{"compound": "clean (110) surface of RuAl", "system": "surface Al atom (bonded to 6 Ru and 3 Al, and to In of the adsorbate; 0.2 Å below the adsorbate-free surface's top heavy atom) beside intact adsorbed InMe3, θ = 1.00 nm⁻²", "method": "r2SCAN+rVV10", "remark": "at best metastable, as a reacted form is lower", "d_min(Al–Ru) [Å]": 2.42, "d_max(Al–Ru) [Å]": 2.61, "d_min(Al–Al) [Å]": 2.81, "largest bonded Al–Al distance [Å]": 2.92, "Al–In bond length to the adsorbate [Å]": 2.68}